Ni₄AgPdSn₈ (space group C2/m) by PBEsol → vL (polycrystal) 4.383 km s⁻¹, polycrystalline shear wave velocity 2.316 km s⁻¹, Debye temperature from elastic wave velocities 288.4 K